Calculated properties

PBE predicts that an O atom occupying a N lattice site (next to 2 Hf and 4 Zr) in HfZr$_4$N$_5$ (I4/m, #87) (1 out of 20) has a cell length a of 7.254 angstrom, a c lattice constant of 4.583 angstrom, an average distance from the dopant site to its 6 nearest neighbors of 2.373 angstrom and a change in cell volume per atom of 0.137 %.

PBE predicts that SnSi$_2$Ge$_3$ (P3m1, #156) has a cell length a of 4.101 angstrom and a c lattice constant of 10.07 angstrom.

PBE gives a Mo atom occupying a W lattice site in a sheet of WS$_2$ (1 out of 12) a cell length a of 3.187 angstrom, a vertical height h between the lowest and highest atoms of 3.143 angstrom, an average distance from the dopant site to its 6 nearest neighbors of 2.420 angstrom and a ΔA$_{atom}$/A$_{atom}$ of 0.005 %.

PBE gives Sc$_4$InN$_5$ (I4/mmm, #139) a cell length a of 3.218 angstrom, a c lattice constant of 22.90 angstrom, a crystal density of 5.106 g/cm³, a mean nearest-neighbour (NN) spacing of 2.243 angstrom and a minimum distance between any two atoms of 2.217 angstrom.